Calculated properties

Compound; Space group; Functional; ΔE_mix vs. C2 Ag₂CdGeSe₂Te₂ and C2 Cu₂CdGeSe₂Te₂ [meV per atom]
Cu3AgCd2Ge2Se4Te4; P1; DFT-PBEsol; 2.243